Computed values

r2SCAN+rVV10 predicts that Cs2Li2US4 (#12) has a magnetic polarization J of 0.10 T. r²SCAN predicts that TiCrCo2 (P4/mmm) has a magnetic polarization J of 0.96 T and an electron spin polarisation at εF of 61 %. r2SCAN+U gives Sr3Ni2PuO9 (#164) a magnetic polarization J of 0.25 T and an electron spin polarisation at εF of 100 %. r²SCAN predicts that FeNi5 (#12) has a magnetic polarization J of 1.17 T and an electron spin polarisation at εF of -68 %. r²SCAN predicts that La5CoGa (#15) has a magnetic polarization J of 0.012 T and an electron spin polarisation at εF of 2 %. r2SCAN+U predicts that CaPd3V4O12 (#148) has a magnetic polarization J of 0.23 T and an electron spin polarisation at εF of 89 %. r²SCAN predicts that Zr2AgC (#166) has a magnetic polarization J of 0.11 T and an electron spin polarisation at εF of -57 %. r2SCAN+U predicts that RbSrNpBr6 (#163) has a magnetic polarization J of 0.12 T. r²SCAN gives Mg3Ni2Ir3B (#189) a magnetic polarization J of 0.14 T and an electron spin polarisation at εF of -31 %. r²SCAN predicts that PuOs2 (#227) has a magnetic polarization J of 0.87 T and an electron spin polarisation at εF of 53 %. r²SCAN gives Cs3Y3PuO8 (R-3m) a magnetic polarization J of 0.16 T. r2SCAN+U gives LiCdMoF6 (#163) a magnetic polarization J of 0.30 T. r2SCAN+rVV10 gives C10H6CuN4O4 (#14) a magnetic polarization J of 0.048 T. r²SCAN predicts that NbNi8RhAl2 (#123) has a magnetic polarization J of 0.14 T and an electron spin polarisation at εF of -76 %. r²SCAN predicts that C15 CaNi2 (#227) has a magnetic polarization J of 0.10 T and an electron spin polarisation at εF of -16 %. r2SCAN+U predicts that Rb2PuHCl6 (P-1) has a magnetic polarization J of 0.19 T. r²SCAN predicts that Sc2Ni3Ru (#194) has a magnetic polarization J of 0.064 T and an electron spin polarisation at εF of -20 %. r²SCAN gives Ti4Mn3Ga (#47) a magnetic polarization J of 0.23 T and an electron spin polarisation at εF of -50 %. r2SCAN+rVV10 gives GdCl2 (#160) a magnetic polarization J of 1.20 T. r2SCAN+rVV10 predicts that Rb2CuMnSe4 (#70) has a magnetic polarization J of 0.10 T. r²SCAN gives Ti3VCo4 (#123) a magnetic polarization J of 0.53 T and an electron spin polarisation at εF of 65 %. r²SCAN predicts that VCoRhPt (#47) has a magnetic polarization J of 0.17 T and an electron spin polarisation at εF of -85 %. r²SCAN gives VNi3Pt (#8) a magnetic polarization J of 0.20 T and an electron spin polarisation at εF of -51 %. r²SCAN predicts that Sc7Sn3 (#71) has a magnetic polarization J of 0.31 T and an electron spin polarisation at εF of 38 %.